Calculated properties

ordered Mg0.5Zn0.5O (P4/mmm, #123) / vdW-DF-cx / lowest ω_opt(Γ) (< 0 if imaginary) 177.0 cm-1
ZrVN2 (zirconium vanadium nitride) (Pmmn, #59) / PET-OMat-S (machine-learned potential) / lowest ω_opt(Γ) (< 0 if imaginary) -70.97 cm-1
WSiC2 (P6_3mc, #186) / SevenNet-0 (machine-learned potential) / lowest ω_opt(Γ) (< 0 if imaginary) 46.21 cm-1
Ba2TiSnO6 (barium titanium tin oxide) (P4/mmm, #123), at the lattice parameters of Pb2TiSnO6 / DFT (PBEsol) / lowest ω_opt(Γ) (< 0 if imaginary) -164.3 cm-1 / mean high-frequency relative permittivity 5.456
GeSi5N8 (I-4) / DFT (PBEsol) / lowest ω_opt(Γ) (< 0 if imaginary) 217.5 cm-1 / mean high-frequency relative permittivity 4.880 / directionally averaged long-wavelength refractive index 2.209 / birefringence Δn (ne − no) 0.000
KAgF2 (potassium silver fluoride) (P-3m1, #164) / PET-MAD-S 1.6 (machine-learned potential) / lowest ω_opt(Γ) (< 0 if imaginary) 65.55 cm-1
LaCu2Si (lanthanum copper silicide) (R-3m, #166) / PET-OMat-S (machine-learned potential) / lowest ω_opt(Γ) (< 0 if imaginary) 105.9 cm-1
Hg3STe2 (P3m1, #156) / PBE+D3 / lowest ω_opt(Γ) (< 0 if imaginary) 12.87 cm-1
Zn2PI (P3m1, #156) / DFT (LDA) / lowest ω_opt(Γ) (< 0 if imaginary) 39.35 cm-1
Ag9InSnBi (Amm2) / MACE-MPA-0 (machine-learned potential) / lowest ω_opt(Γ) (< 0 if imaginary) 33.47 cm-1
ordered Sr0.5Ca0.5HfO3 (I-42m, #121) / DFT (PBE) / lowest ω_opt(Γ) (< 0 if imaginary) -130.3 cm-1
tetragonal zirconia / DFT (PBE) / lowest ω_opt(Γ) (< 0 if imaginary) 96.41 cm-1
Ge2Si (I-4m2, #119), -1% equibiaxial strain in (110) / rev-vdW-DF2 / lowest ω_opt(Γ) (< 0 if imaginary) 77.39 cm-1
MgScS2I (I-4m2, #119) / DFT (LDA) / lowest ω_opt(Γ) (< 0 if imaginary) 33.42 cm-1
MgZn3S4 (P3m1) / MACE-MPA-0+D3(BJ) (machine-learned potential) / lowest ω_opt(Γ) (< 0 if imaginary) 48.83 cm-1
ScHgGe (F-43m) / DFT (PBE) / lowest ω_opt(Γ) (< 0 if imaginary) 122.5 cm-1